According to ωB97M-V/SMD//B3LYP-D4, Si–O bond cleavage by aqueous H2F3⁻ at Si(OH)2-O in the Si(OH)2O(SiH2O)2 ring (a cluster model of strained SiO2) (explicit solvation by 3 further H2O, 1 mol dm⁻³ etchant, by an associative mechanism) (remark: this method missed its lab check) has a free energy of the pre-reaction complex with respect to the isolated reactants at 25 °C of 9.7 kJ mol⁻¹, a first transition-state free energy with respect to infinitely separated reactants (silicon–fluorine bond formation and hydrogen transfer, 25 °C) of 52.7 kJ mol⁻¹, a ΔG_IM relative to the sum of the isolated reactants (adduct intermediate, T = 25 °C) of 24.3 kJ mol⁻¹, a G_rel of transition state 2 (H transfer and Si–O bond rupture, 25 °C, zero at the isolated reactants) of 37.4 kJ mol⁻¹ and a Gibbs free energy of the product complex relative to the separated reactants at 25 °C of -1.1 kJ mol⁻¹.
According to DLPNO-CCSD(T)/CBS//B3LYP-D4 plus ωB97M-V/SMD solvation, the aqueous cleavage of the Si-Br bond of Si(SiH3)3-Br (a cluster model of silicon after a halogen's etch) by OH⁻ (no further explicit waters, etchant at 1 mol/L, direct path with no adduct) (remark: this method missed its lab check; with so few waters the separated reactants lie too high, so the etchant seems too reactive) has a free energy of the pre-reaction complex with respect to the isolated reactants at 25 °C of 18.2 kJ mol⁻¹ and a Gibbs free energy of the product complex relative to the separated reactants at 25 °C of -133.0 kJ mol⁻¹.
According to ωB97M-V/SMD//B3LYP-D4, oxalic acid cleavage of the Ga-O bond in Ga(OH)2(H2O)-OGa(OH)2(H2O), a cluster model of Ga2O3, in aqueous solution (plus 3 explicit H2O, etchant conc. 1 M, route beginning with attachment of the incoming group to the metal) (remark: this method missed its lab check; includes the metal's uptake of water; the metal may hold too few waters; forms with a further bridge, which can be much lower, were left out) has a free energy of the pre-reaction complex with respect to the isolated reactants at 25 °C of -26.3 kJ mol⁻¹, a Gibbs free energy of the first transition state (Ga-O bond formation) relative to the separated reactants at 25 °C of -19.4 kJ mol⁻¹, a ΔG of the first intermediate (bond unbroken, new non-aqua ligand on the metal) vs. separated reactants at 25 °C of -45.5 kJ mol⁻¹ and a Gibbs free energy of the product complex relative to the separated reactants at 25 °C of -69.9 kJ mol⁻¹.
At the r2SCAN-D4/SMD//B3LYP-D4 level, the wet-etch step in which H3PO4 in water breaks the Si-O bond of the SiO2 cluster model Si(OH)2F-OSiH3 (explicit solvation by 6 further H2O, 1 mol dm⁻³ etchant, by an associative mechanism) (remark: this method missed its lab check) shows a free energy of the pre-reaction complex with respect to the isolated reactants at 25 °C of 13.9 kJ mol⁻¹, a Gibbs free energy of the first transition state (Si-O bond formation) relative to the separated reactants at 25 °C of 38.7 kJ mol⁻¹, a Gibbs energy change from the separated reactants to the first intermediate (adduct) at 25 °C of 26.8 kJ mol⁻¹, a relative Gibbs energy of TS2 (hydrogen transfer, 25 °C, separated reactants as zero) of 47.3 kJ mol⁻¹, a ΔG of the second intermediate vs. separated reactants (adduct, 25 °C) of 48.6 kJ mol⁻¹ and a G_rel of the 3rd TS (Si-O bond-breaking step, T = 25 °C, zero at isolated reactants) of 55.9 kJ mol⁻¹.
At the LC-ωPBE-D3(BJ)/SMD//B3LYP-D4 level, the aqueous oxidation of the Al-N bond of Al(OH)2(H2O)-NH2 (a cluster model of AlN) by H2O2 (3 further explicit waters, etchant at 1 mol/L, multistep oxidation) (remark: this method missed its lab check; includes the metal's uptake of water; the metal may hold too few waters) shows a free energy of the pre-reaction complex with respect to the isolated reactants at 25 °C of 10.0 kJ mol⁻¹, a ΔG(separated reactants → TS1) for Al-O formation with 2 H transfers at 25 °C of 46.7 kJ mol⁻¹, a ΔG(separated reactants → intermediate) at 25 °C, with the bond still intact and a new ligand other than water on the metal of 25.4 kJ mol⁻¹, a relative free energy ΔG of transition state 2 (H transfer accompanying N–O formation and rupture of Al–N and O–O) at 25 °C with the separated reactants taken as zero of 175.5 kJ mol⁻¹ and a Gibbs free energy of the product complex relative to the separated reactants at 25 °C of -91.4 kJ mol⁻¹.
At the ωB97M-V/SMD//B3LYP-D4 level, the edge-site Si(OH)F-Si bond of a Si10 cluster model of H-terminated Si(100), oxidized in water by H2O2 + F⁻ (nonconcerted oxidation, 3 additional explicit H₂O, 1 M preformed etchant complex) (remark: this method missed its lab check) shows a free energy of the pre-reaction complex with respect to the isolated reactants at 25 °C of 8.2 kJ mol⁻¹, a ΔG(separated reactants → TS1) for Si-O formation with 2 H transfers at 25 °C of 32.5 kJ mol⁻¹, a ΔG_IM relative to the sum of the isolated reactants (adduct intermediate, T = 25 °C) of 14.7 kJ mol⁻¹, a TS2 free energy at 25 °C referenced to infinitely separated reactants (Si-O bond making, Si-Si and O-O bond breaking, 3 H transfers) of 39.6 kJ mol⁻¹ and a Gibbs free energy of the product complex relative to the separated reactants at 25 °C of -510.3 kJ mol⁻¹.
According to PBE0-D3(BJ)/SMD//B3LYP-D4, the aqueous cleavage of the Si-N bond of Si(NHSiH3)2(NH2)-NH2 (a cluster model of silicon nitride) by H3PO4 with H3O⁺ (3 further explicit waters, etchant at 1 mol/L, its parts already together, associative path) (remark: this method missed its lab check) has a free energy of the pre-reaction complex with respect to the isolated reactants at 25 °C of -29.2 kJ mol⁻¹, a Gibbs free energy of the first transition state (Si-O bond formation) relative to the separated reactants at 25 °C of -15.6 kJ mol⁻¹, a ΔG_IM relative to the sum of the isolated reactants (adduct intermediate, T = 25 °C) of -87.7 kJ mol⁻¹, a ΔG of TS2 vs. separated reactants (Si–N cleavage, 25 °C) of -60.3 kJ mol⁻¹ and a Gibbs free energy of the product complex relative to the separated reactants at 25 °C of -118.1 kJ mol⁻¹.
At the ωB97M-V/C-PCM//B3LYP-D4 level, the Si–O bond-breaking reaction of the HF2⁻ anion with the titanium silicate cluster Si(OH)3-OTi(OH)3 in water (explicit solvation by 3 further H2O, 1 mol dm⁻³ etchant, by an associative mechanism) (remark: this method missed its lab check; includes the metal's uptake of water; the metal may hold too few waters; forms with a further bridge, which can be much lower, were left out) shows a free energy of the pre-reaction complex with respect to the isolated reactants at 25 °C of -16.3 kJ mol⁻¹, a Gibbs free energy of the first transition state (Si-F bond formation) relative to the separated reactants at 25 °C of 19.1 kJ mol⁻¹, a ΔG_IM relative to the sum of the isolated reactants (adduct intermediate, T = 25 °C) of -10.9 kJ mol⁻¹, a ΔG of TS2 vs. separated reactants (Si–O cleavage, 25 °C) of 16.1 kJ mol⁻¹ and a Gibbs free energy of the product complex relative to the separated reactants at 25 °C of -1.7 kJ mol⁻¹.